compound, symmetry, system, theory, remark, result
β-Si3N4(0001) with surface densities of 6.0 NH2/nm² and 6.0 NH/nm², -, "etch step (*N)2SiF2 + CH2F2(g) → (*N)SiF3 + *N(CH2F) (CH2F2 breaking the Si-N back bond; once the site has reacted with 1 HF; the site also has a dative bond to *NH2), 1.50 nm^2 surface supercell", rev-vdW-DF2//r²SCAN+rVV10, not checked against measurements, adsorption energy before reaction (negative if bound) -0.34 eV; reaction energy (from the separated reactants to the product) 0.04 eV
adsorbed layer of C atoms on W(110), -, cell cross-section 1.14 nm^2, r²SCAN+rVV10//rev-vdW-DF2, the surface itself rearranges; lies above a mixture of thinner and denser layers in rev-vdW-DF2, "mean formation energy per adsorbate (8.8 per nm², against CH4(g) and H2(g)) 1.06 eV; mean formation energy per adsorbate (9.7 per nm², against CH4(g) and H2(g)) 1.08 eV"
isolated Cu adatom on Cu(100) with 0.25 ML of Au substituted into the surface layer, -, -, transition-state theory on PBEsol with r²SCAN+rVV10's prefactor, "not checked against measurements; the added element's arrangement is assumed; the prefactor is assumed, and may be tenfold off", rate per path of exchange with a surface atom (25 °C) 31 s⁻¹; rate per path of exchange with a surface atom (100 °C) 5200 s⁻¹; rate per path of exchange with a surface atom (250 °C) 1.8e+06 s⁻¹; rate per path of exchange with a surface atom (400 °C) 4.6e+07 s⁻¹
amorphous In-Ga-Zn oxide (In:Ga:Zn = 3:2:1), -, "O atom (bonded to 3 In and 1 Ga; 2.57 Å from the defect) at an O vacancy holding one H (charge +1; as H on metal; the missing O was bonded to 2 In and 2 Ga; nearest metals In at 2.0 Å, Ga at 2.3 Å, In at 2.3 Å, Ga at 2.4 Å and In at 2.9 Å)", HSE06 on r²SCAN geometries, "such values missed their lab check; a learned potential made the glass; the sign means little, as η is near 1", quadrupole coupling C_Q of ¹⁷O 1.75 MHz
one B-for-Si substitution 0.4 Å deep in ZrSi2(021) with Si termination, -, "axes c < a < b, B relaxes off the site", r²SCAN+rVV10 on rescaled rev-vdW-DF2 geometries, the same calculation in rev-vdW-DF2 missed its lab check on pure metals, "substitution energy (B taken from gaseous BH3 minus 3/2 H2, Si returned to solid Si) 0.25 eV; segregation energy (from the like site 5.3 Å deep, negative if this site is favored) -0.65 eV"
gas-phase reaction MoCl4(thf)2 → MoCl3(thf)2 + Cl, -, thf: tetrahydrofuran, a collision-limit estimate on PBE0-D3(BJ), not checked against measurements, log10 of an upper bound on the high-pressure rate constant in s⁻¹ (200 °C) -14.1; log10 of an upper bound on the high-pressure rate constant in s⁻¹ (300 °C) -8.6; log10 of an upper bound on the high-pressure rate constant in s⁻¹ (400 °C) -4.8
Zr-O bond scission by aqueous HF2⁻ in Zr(OH)3-OSi(OH)3 (a model cluster for Zr silicate), -, "3 additional explicit waters, etchant concentration 1 mol/L, via initial coordination of the entering group to the metal", ωB97M-V/SMD//B3LYP-D4, "this method missed its lab check; includes the metal's uptake of water; the metal may hold too few waters; forms with a further bridge, which can be much lower, were left out", "Gibbs energy of the third intermediate relative to the separated reactants (with the bond whole and a new group other than water on the metal, 25 °C) -80.8 kJ/mol; Gibbs energy of the fourth transition state relative to the separated reactants (Zr-O breaks, 25 °C) -56.1 kJ/mol; Gibbs energy of the product complex relative to the separated reactants (25 °C) -83.6 kJ/mol"
O vacancy close to the SiO2/GaN interface for the two polar orientations of GaN, -, "amorphous SiO2 on GaN(000-1) (N face), interface no. 2, 4.8 Å from the interface into the SiO2, site with 2 Si nearest neighbours", r²SCAN, one site in one model; shallow levels aren't counted; a nearby site is lower; a lower state of another sort isn't counted, stable charge with the Fermi level at the VBM of GaN 2 e; stable charge with the Fermi level at the CBM of GaN 0.00 e
isolated neutral In–In diatomic system, -, "zero of energy at infinitely separated atoms, lowest electronic state obtained", scalar-relativistic r²SCAN, not checked against measurements, interaction energy (1.4 Å apart) 48.57 eV; interaction energy (1.5 Å apart) 31.47 eV; interaction energy (1.6 Å apart) 20.37 eV; interaction energy (1.8 Å apart) 8.219 eV; interaction energy (2 Å apart) 2.762 eV; interaction energy (2.2 Å apart) 0.277 eV
Al6Re, Cmcm, "crystal structure from r2SCAN, cell edges b, a, c in order of increasing length", LAK + Boltzmann transport with a constant relaxation time, the same calculation in r2SCAN missed its lab check on Hall coefficients for a constant mean free path; the mean Hall coefficient's sign depends on the scattering that is assumed; so anisotropic that a polycrystal's value can lie far from the mean, ordinary weak-field Hall coefficient at 295 K (negative if electron-like) (field along a) 0.178 ×10⁻¹⁰ m³/C; ordinary weak-field Hall coefficient at 295 K (negative if electron-like) (field along b) 0.897 ×10⁻¹⁰ m³/C; ordinary weak-field Hall coefficient at 295 K (negative if electron-like) (field along c) -0.557 ×10⁻¹⁰ m³/C; ordinary weak-field Hall coefficient at 295 K (negative if electron-like) (averaged over directions) 0.173 ×10⁻¹⁰ m³/C
tetragonal (P42/nmc) HfO2 with Si on 6.25% of the cation sites, -, "clamped to the polar phase's (111) plane at -1% biaxial strain, in its own lowest orientation, one quasi-random Hf30Si2O64 cell", PBEsol, "not checked against measurements; the tetragonal cell is distorted, and is tetragonal only on average", shortest edge of the pseudocubic cell 5.039 Å; middle edge of the pseudocubic cell 5.072 Å; longest edge of the pseudocubic cell 5.202 Å
reaction tmm* → CH2C(CH)CH2* + H* on Ru/Si-terminated CsCl-type RuSi(110), -, tmm: trimethylenemethane, RPBE//rev-vdW-DF2, not checked against measurements, reaction energy (each species adsorbed separately) 0.73 eV
parallel-oriented WS2 bilayer during a lateral shift of its top layer from AbA BcB to AbA CaC stacking, -, "biaxial strain ε = -2%, site order: bottom to top, uppercase = anion", r²SCAN+rVV10, this method missed its lab check, width of a shear domain wall (Frenkel-Kontorova model) 4.89 nm
Ir(111) with a quarter monolayer of O adsorbed at fcc hollows in a (2×2) pattern, -, "C atom (bonded to 2 C and N, and to Ir of the surface) of intact adsorbed aniline, areal coverage of 0.98 per square nanometer", PBEsol ΔSCF on r²SCAN+rVV10 geometries, "its lab check passed, but had no case like this; a bond of the surface opens", "core-level C 1s binding energy (from the Fermi level, calibrated to one measured line) 285.85 eV"
hydroxylated anatase TiO2(001) surface with a terminal OH density of 4.7 nm⁻², -, "reaction (O)2TiCl2* + H2O → (O)2TiCl(OH)* + HCl (co-reactant's ligand exchange; following O-H* + TiCl4 → O-TiCl3* + HCl and then O-H* + O-TiCl3* → (O)2TiCl2* + HCl; the grafted Ti is bonded to two O of the surface), periodic surface cell, 1.28 nm²", RPBE//r²SCAN+rVV10, r2SCAN+rVV10 missed its lab check on barriers, "activation barrier (from the adsorbed state) 0.41 eV; transition-state energy (relative to the separated reactants) 0.23 eV; reverse barrier (from the adsorbed products) 0.18 eV; overall barrier (largest rise from any state to a later one, desorption included) 0.41 eV"
wurtzite gallium nitride, P63mc, "Ge atom occupying a N lattice site, charge +2, spin 3/2, about C3v symmetry, nucleus: Ga with 4 N at 1.95 to 1.96 Å, 3.31 Å from the atom with the most spin", PBEsol on HSE06 geometries, the isotropic part lacks core polarization, isotropic ⁶⁹Ga hyperfine coupling a -4.02 MHz; axial ⁶⁹Ga hyperfine coupling b (A∥ = a + 2b) 0.01 MHz